First-principles data

| crystal | space group | functional | result |
|---|---|---|---|
| Sc5FeZn4 | P4/mmm | r2SCAN meta-GGA | formation energy per atom -0.3 eV atom⁻¹ |
| intermetallic ScCuAuIn | F$\bar{4}$3m, cubic | r2SCAN meta-GGA | shortest Cu–In bond length 2.84 Å; shortest Sc–Au bond length 2.84 Å; shortest Sc–Cu bond length 2.84 Å |
| Cu$_{2}$Zn(PO$_{4}$)(OH)$_{3}$·2H$_{2}$O | P2$_{1}$/c, monoclinic | r2SCAN+U | hull distance 0.0 meV/atom; calculated density 3.43 g cm⁻³ |
| Sn$_{6}$SiO$_{8}$ | P6$_{3}$mc, hexagonal | GW (G0W0 from r2SCAN) | computed minimum direct band gap 3.24 eV; quasiparticle weight at the valence band maximum 0.78; quasiparticle weight at the conduction band minimum 0.80; computed SOC-corrected band gap 3.19 eV; computed E$_{g}$^dir (with SOC) 3.23 eV |
| La2NICl2 | C2/m | r2SCAN+rVV10 | average Bader charge of La 1.93 e; average Bader charge of N -1.71 e; average Bader charge of I -0.66 e; average Bader charge of Cl -0.75 e |
| YZrIrO$_{6}$ (yttrium zirconium iridium oxide) | P$\bar{3}$1c, trigonal | r2SCAN meta-GGA | Y 4d orbital occupancy per atom 1.1; barycentre of the filled part of the Y 4d band referenced to the valence band edge E$_{v}$ -4.02 eV; Zr 4d orbital occupancy per atom 1.7; barycentre of the filled part of the Zr 4d band referenced to the valence band edge E$_{v}$ -4.41 eV; Ir 5d orbital occupancy per atom 6.3; barycentre of the filled part of the Ir 5d band referenced to the valence band edge E$_{v}$ -4.50 eV |
| TaNb$_{3}$(PO$_{4}$)$_{6}$ | R3, rhombohedral | r2SCAN meta-GGA | V$_{zz}$ at the Ta nucleus 2.77 ×10²¹ V/m²; EFG asymmetry parameter η at the Ta site 0.00; absolute value of eQV_zz/h at the tantalum nucleus 212 MHz; highest ν$_{NQR}$(Ta) 45.4 MHz |
| Cs$_{2}$CdCl$_{2}$F$_{2}$ | I4/mmm, tetragonal | r2SCAN+rVV10 shifted to the HSE06 gap | ordinary refractive index at 589 nm 1.66; real part of the refractive index for E ∥ c at 589 nm 1.71 |
| Ca2Au7Sn | P-4m2 | r2SCAN meta-GGA | hyperbolic bandwidth 0.00 eV; average interband ε₂ between 800 and 2500 nm 47 |
| intermetallic Ca$_{2}$Pd$_{2}$Ag | C2/c, monoclinic | r2SCAN meta-GGA | Im ε$_{inter}$ at ħω = 0.5 eV 54; Im ε$_{inter}$ at ħω = 0.75 eV 36; Im ε$_{inter}$ at ħω = 1 eV 23; Im ε$_{inter}$ at ħω = 1.25 eV 21; Im ε$_{inter}$ at ħω = 1.5 eV 17; Im ε$_{inter}$ at ħω = 2 eV 12 |
| intermetallic CeNiZn | P$\bar{6}$2m, hexagonal | r2SCAN meta-GGA | Ce 5d orbital occupancy per atom 2.9; centroid of the occupied Ce 5d PDOS (E$_{F}$ = 0) -2.24 eV; Ce 4f orbital occupancy per atom 1.1; centroid of the occupied Ce 4f PDOS (E$_{F}$ = 0) -0.69 eV; Ni 3d orbital occupancy per atom 8.9; centroid of the occupied Ni 3d PDOS (E$_{F}$ = 0) -2.06 eV |
| LaMgAuGe$_{2}$ (lanthanum magnesium gold germanide) | I$\bar{4}$m2, tetragonal | r2SCAN meta-GGA | Im ε$_{inter}$ at ħω = 3 eV 16; Im ε$_{inter}$ at ħω = 5 eV 9.3 |
| AuAlAt4 | I-4 | r2SCAN+rVV10 | CBM effective mass 0.19 m_0 |
| intermetallic CaNi$_{6}$Al$_{12}$ | R$\bar{3}$m, rhombohedral | r2SCAN meta-GGA | unscreened Drude ħω_p 1.81 eV; lowest principal unscreened plasma frequency 1.71 eV; lowest plasmon excitation energy 16.48 eV; LSPR quality factor −ε′/ε″ (λ = 633 nm) 0.02; solar absorptivity of the opaque material 39 %; T$_{lum}$ (film thickness 10 nm) 16 % |
| Ba2Ir2GeSi | P4mm | r2SCAN+rVV10 | average Bader charge of Ba 1.00 e; average Bader charge of Ir -1.18 e; average Bader charge of Ge -0.21 e; average Bader charge of Si 0.59 e |
| intermetallic Ni$_{2}$CuGa$_{2}$ | P4/mbm, tetragonal | r2SCAN meta-GGA | shortest Ni–Ga bond length 2.37 Å; shortest Cu–Ga bond length 2.57 Å |